First-principles data

amorphous InGaZnO4, O atom (neighbours Ga at 1.90 Å (which has 4 O), Zn at 1.93 Å (3 O), Zn at 2.14 Å (4 O), In at 2.19 Å (5 O)), defect-free, quenched sample 1, 1 eV broadening, energy scale calibrated to ZnO's measured peak | r2SCAN with a full core hole (remark: not checked against measurements; a learned potential made the glass) | O K-edge absorption cross section at the 1st of 3 peaks 1.72 Mb | O K-edge absorption cross section at the 2nd of 3 peaks 0.50 Mb | O K-edge absorption cross section at the 3rd of 3 peaks 0.51 Mb